DFT results

- tetragonal BiZn2Y5 (space group I4/mcm), Zn_Y^{×} (14-fold site), calculated in a cell of 32 atoms: HISS N(E) within ~0.4 eV of E_F 0.498 states/eV per atom
- trigonal Sn3Ge2Se10 (space group P-3m1), Pb_Sn (site 2 of 2), 1 out of 9: LDA N(E) within ~0.4 eV of E_F 0.410 states/eV per atom
- Pd8Ga2Ge (space group Immm), neutral Pd vacancy (next to 2 Ga, 2 Ge and 7 Pd), 33-atom cell, from the pure elements: GGA-PBEsol defect formation enthalpy ΔH_f 0.81 eV
- orthorhombic MoHf3C3N (space group Amm2): PBEsol+DMFT largest screened d-shell local moment in the paramagnetic phase 0.150 μB, maximum instantaneous local moment of a d shell 1.744 μB, m*/m_band 1.087
- tetragonal GaAg2SrGe (space group I4mm): r2SCAN-L (remark: doubtful: it includes the strain energy of another functional's geometry) E_form -0.32 eV/atom
- MnFe9Co2 (space group P4/mmm), neutral Fe vacancy (site 4 of 4), 24-atom cell, from the pure elements: SevenNet-0 (machine-learned potential) defect formation enthalpy ΔH_f 1.46 eV
- hexagonal IrCr3Hf2 (space group P63/mmc), Vac_Ir^{×}, calculated in a cell of 36 atoms: HISS N(E) within ~0.4 eV of E_F 0.574 states/eV per atom
- trigonal Ir2LaMgGe2 (space group P-3m1): GGA-PBEsol E_form -0.63 eV/atom
- orthorhombic Zr2Hf (space group Cmcm), (001) slab, 12.7 Å slab: r²SCAN surface energy σ 1.81 J/m²
- cubic MnTl2MgF6 (space group Fm-3m), S_F, 1 out of 18: r²SCAN mean dopant–neighbour distance over the 2 closest atoms 2.508 Å, volume change per atom 3.487 %
- monoclinic Cu2USr2S5 (space group C2/m), (010) slab, 3.9 Å slab: PBEsol+U largest on-site spin moment 1.851 μB
- trigonal copper germanium selenide (space group P31m): HSE N(E) within ~0.4 eV of E_F 0.197 states/eV per atom